* elementary step CHOH* + * → CH* + OH* on Ni(111): harmonic transition-state theory on rev-vdW-DF2 (remark: this method missed its lab check on barriers) log10 of the forward rate constant in s⁻¹ at 200 °C 5.7, log10 of the forward rate constant in s⁻¹ at 300 °C 6.9, log10 of the forward rate constant in s⁻¹ at 400 °C 7.8, lg(k_rev/s⁻¹) at 300 °C, site-normalised, unit coverages 0.5
* wurtzite Al0.67Sc0.33N doped with 8.33% La on the cation sites, (0001) film at +3% biaxial strain, one quasi-random Al28Sc16La4N48 cell: r2SCAN+rVV10 mass density ρ 3.743 g cm⁻³, effective IR-active phonon frequency for E ⊥ c 516 cm-1, ω_eff,∥ of the polar phonons (∥ c) 393 cm-1
* (0001)-oriented α-Al2O3 with a hydroxylated surface (15.3 bridging OH sites/nm²), band of the Hf-O stretch of O bonded to C and Hf (mixed with the motion of the slab's own bonds; one mode per cell) at the reacting site after the step O-H* + Hf(OMe)4 → O-Hf(OMe)3* + MeOH, 1.4 nm² cell: rev-vdW-DF2 (remark: such values missed their lab check in r2SCAN+rVV10; the product may have lower forms; less sure, as it couples to atoms that were held) band position (harmonic approximation) 438 cm-1
* 3C-silicon carbide (F-43m), substitutional Ru on the C site, neutral, 1e20 defects/cm³: r2SCAN + T-matrix and Boltzmann transport (remark: this method missed its lab check; may not be converged in the phonon mesh) lattice thermal conductivity κ_L at 200 K 252 W/m·K, lattice thermal conductivity κ_L at 400 K 163 W/m·K, lattice thermal conductivity κ_L at 600 K 121 W/m·K
* hydroxyl-covered monoclinic HfO2(-111) with OH densities of 2.3 nm⁻² (terminal) and 2.3 nm⁻² (bridging), surface O atom (bonded to 3 Hf, and to Hf of the adsorbate; 1.3 Å below the adsorbate-free surface's top heavy atom) beside the adsorbed product of the step O-H* + Hf(OiPr)4 → O-Hf(OiPr)3* + iPrOH, coverage 0.76 per nm²: r2SCAN+rVV10 (remark: the product may have lower forms) minimum bond distance r_min(O–Hf) 2.20 Å, length of the longest oxygen–hafnium bond 2.26 Å, interatomic distance of the O-Hf bond (substrate to adsorbate) 2.15 Å
* a-In-Zn-O (cation ratio In:Zn = 1:3), Zn atom (bonded to 3 O at 1.89 to 1.94 Å), defect-free, quenched sample 2: LAK on r2SCAN geometries (remark: such values missed their lab check; a learned potential made the glass) C_Q(⁶⁷Zn) 46.7 MHz
* Ta(N(CH3)2)3* → Ta(N(CH3)2)2* + N(CH3)2* on the Al-terminated Al3Ta(110) surface: harmonic transition-state theory on optB88-vdW//rev-vdW-DF2 (remark: the same calculation in rev-vdW-DF2 missed its lab check on barriers) log10 of the forward rate constant in s⁻¹ at 200 °C 2.8, log10 of the forward rate constant in s⁻¹ at 300 °C 4.6, log10 of the forward rate constant in s⁻¹ at 400 °C 5.9, lg(k_rev/s⁻¹) at 300 °C, site-normalised, unit coverages 2.5
* Hf0.5Zr0.5O2 in the tetragonal P42/nmc phase with 6.25% cerium substitution on the cation sublattice, clamped to the polar phase's (001) plane at -2% biaxial strain, in its own lowest orientation, one quasi-random Hf15Zr15Ce2O64 cell: LDA (remark: not checked against measurements) calculated band-gap energy (counting any defect levels) 2.5 eV
* surface step CuI* + B* → Cu* + BI* on the Cu(111) surface: harmonic transition-state theory on rev-vdW-DF2 (remark: this method missed its lab check on barriers; the saddle is only one stage's, and another may be higher; a lower minimum lies just before the saddle; DFT didn't follow the whole path) lg(k_f/s⁻¹) at 200 °C, site-normalised, unit coverages 13.0, lg(k_f/s⁻¹) at 300 °C, site-normalised, unit coverages 13.1, lg(k_f/s⁻¹) at 400 °C, site-normalised, unit coverages 13.1
* surface reaction AlI3(ads) + ScBr3(ads) → AlBrI3(ads) + ScBr2(ads) on Al/Sc-terminated Al3Sc(111): rev-vdW-DF2 (remark: this method puts whole depositions too far uphill) energy of reaction with all species adsorbed separately 1.55 eV
* polar orthorhombic (Pca21) ZrO2 with Sc on 6.25% of the cation sites and Nb on 6.25% of the cation sites, stress-free, one quasi-random Zr28Sc2Nb2O64 cell, uniform polarization reversal with the polar and spacer layers swapping roles: PBEsol (remark: not checked against measurements) energy offset of the reversed-polarization state from the starting state, without dopant migration 1.3 meV per formula unit, spontaneous polarization P_s (half the switched charge along c) 54.7 μC/cm²
* anatase TiO2 supercell of 8 formula units with 1 Er and 1 Ta substituting for Ti, lowest arrangement found, stress-free, space group P1, the ideal anatase cell's axes a ≤ b: PBEsol on r2SCAN+rVV10 geometries (remark: not checked against measurements) mean Ti Born charge Z* parallel to a 6.30 e, average Born dynamical charge of Ti along b 6.23 e, Born effective charge along c averaged over all Ti ions 5.27 e, mean Er Born charge Z* parallel to a 3.89 e, average Born dynamical charge of Er along b 4.13 e, Born effective charge along c averaged over all Er ions 4.24 e
* Ca–Zn pair (neutral atoms, isolated), lowest electronic state found, spin-unrestricted: scalar-relativistic r2SCAN N_α − N_β at R = 3 Å 0.00, N_α − N_β at R = 3.25 Å 0.00
* HF adsorbate on Mo(321): r2SCAN+rVV10//rev-vdW-DF2 (remark: the same calculation in rev-vdW-DF2 missed its lab check) adsorption energy E_ads (negative = bound) -0.67 eV
* SiF4* dissociation to SiF3* + F* at the (211) surface of iridium: r2SCAN+rVV10//rev-vdW-DF2 (remark: not checked against measurements) energy of reaction with all species adsorbed separately -0.37 eV
* InGaZnO4 quenched into the amorphous state at 270 K ps⁻¹, O atom (bonded to 2 In and 2 Zn at 2.07 to 2.19 Å), defect-free, quenched sample 2: HSE06 on r2SCAN geometries (remark: such values missed their lab check; a learned potential made the glass) C_Q(¹⁷O) 3.35 MHz
* NH2/NH-terminated β-Si3N4(0001) (6.0 NH2 nm⁻², 6.0 NH nm⁻²), band of the antisymmetric N-H stretch of NH2 bonded to Hf and Si (mixed with the N-H stretch of weakly hydrogen-bonded NH bonded to two Si; one mode per cell) at the reacting site after the step N-H* + Hf(NEtMe)4 → N-Hf(NEtMe)3* + HNEtMe, 1.5 nm² cell: PBEsol (remark: not checked against measurements; the product may have lower forms) surface-normal component of the infrared intensity per cell 1.7 km/mol
* bare Ru(0001) surface, reacted PhSH (split into C6H5S (on Ru) and H (on Ru)), coverage 0.99 per nm²: r2SCAN on r2SCAN+rVV10 geometries (remark: other products may be lower) electron work function (EWF) with adsorbate 4.19 eV
* 2×1-reconstructed Ge(001), otherwise Cl-terminated, reaction SiHCl3(g) → SiHCl2* + Cl* (dissociative adsorption) at the two atoms of one dimer (bare Ge and bare Ge), 2.56 nm² cell: rev-vdW-DF2//r2SCAN+rVV10 (remark: r2SCAN+rVV10 missed its lab check on barriers) barrier height referenced to the adsorbed state 0.80 eV, TS energy vs. separated reactants 0.18 eV, E_a,rev 1.14 eV, energetic span δE, max(E_j − E_i) with state j after state i 0.80 eV
* gas-phase fragmentation of ZrBr⁺ to Br⁺ and neutral Zr: ωB97M-V//ωB97X-D3(BJ) (remark: not checked against measurements; includes a large, rough spin-orbit shift; an atom's spin-orbit lowering may be too small) 0 K dissociation energy 9.12 eV
* gaseous (diethylamino)silane (SiH3(NEt2)), C atom (bonded to 2 H, N and C; one of 2 alike), isolated molecule: RPBE ΔSCF on r2SCAN+rVV10 geometries C 1s photoelectron peak position on a vacuum-referenced binding-energy scale calibrated with one experimental line 291.30 eV, C 1s binding energy shift relative to C bonded to 4 H in gas-phase CH4 0.46 eV
* hydroxylated wurtzite ZnO(0001) (5.6 bridging OH/nm²), band of the antisymmetric C-H stretch of CH3 bonded to Si (6 modes per cell) at the reacting site after the step O-H* + SiMe3(NMe2) → O-SiMe3* + HNMe2, 1.1 nm² cell: rev-vdW-DF2 (remark: the slab has an unscreened polarization field; the product may have lower forms) avg. bond length (stretching bonds) 1.104 Å
* oxygen substituting for a single rhodium atom 3.3 Å beneath the silicon-terminated (011) surface of RhSi in the MnP structure, axes b < a < c, O relaxes off the site: BEEF-vdW on rescaled rev-vdW-DF2 geometries (remark: the same calculation in rev-vdW-DF2 missed its lab check on pure metals) substitution energy of O for Rh (O referenced to gas-phase H2O minus H2, Rh to solid Rh) 2.65 eV
* Cl-loss channel forming AlOCl⁻ in DEA to gaseous AlOCl2: B2GP-PLYP-D3(BJ)//ωB97X-D3(BJ) (remark: not checked against measurements) thermodynamic energy threshold E_thr at 0 K 1.48 eV